First-principles data

We ran r2SCAN on monoclinic AlICl4 (C2/c) and found that its least direct gap in r2SCAN, from whose bands the model starts is 1.90 eV. When orthorhombic NaCdP (Pnma) is calculated with r2SCAN, the least direct gap in r2SCAN, from whose bands the model starts is 0.65 eV.